DFT results

We ran r2SCAN+rVV10 on Ta5Cr (Cmmm) and found that its density of states N(E) averaged over approximately E_F ± 0.4 eV is 1.101 states/eV per atom. We ran DFT (PBEsol) on the (10-11) surface plane of U2PN2 (P-3m1) (d_slab = 5.8 Å) and found that its computed energy gap is 0.0 eV. When the (110) surface plane of TiNi2Cu (P4/mmm) (d_slab = 10.7 Å) is calculated with DFT (LDA), the computed energy gap is 0.0 eV. When a neutral palladium vacancy (site 1 of 5) in Y3Pd12Ag (P4/mmm) (relative to the pure elements, supercell of 32 atoms) is calculated with PET-OMat-S (machine-learned potential), the energy of formation is 1.5 eV. When the (100) surface of SrPdAl3 (I4mm) (10.8 Å film) is calculated with hybrid DFT (HSE06), the computed energy gap is 0.0 eV. When the (10-10) surface of KBaBi (P63/mmc) (10.5 Å film) is calculated with vdW-DF2, the E_vac − E_F is 3.7 eV. When WAlGe (I4mm) is calculated with r2SCAN+SOC, the density of states N(E) averaged over approximately E_F ± 0.4 eV is 0.410 states/eV per atom and the formation energy referenced to the I4/mmm phases of WGe2 and WAl2 is -98.31 meV atom⁻¹. We ran r2SCAN+SOC on a neutral titanium-on-hafnium antisite (site 2 of 2) in Hf3TiN4 (P4/mmm) (relative to the pure elements, supercell of 32 atoms) and found that its energy of formation is 0.0 eV.